Simulation summary

Within r2SCAN+rVV10, Ba2CoAuN in P4/mmm is found to have an average volume per atom of 23.0 Å3/atom.
Within r2SCAN+D3(BJ), MgCu4P2 in P4_2/mnm is found to have an average volume per atom of 13.2 Å3/atom.
Within LDA, SrRh2B2N in I4/mmm (at 2.5 GPa) is found to have an average volume per atom of 12.0 Å3/atom.
ordered CdSe0.2Te0.8 in R3m (-1% biaxial strain in the (0001) plane) was studied in PBEsol, where its average volume per atom equals 32.5 Å3/atom.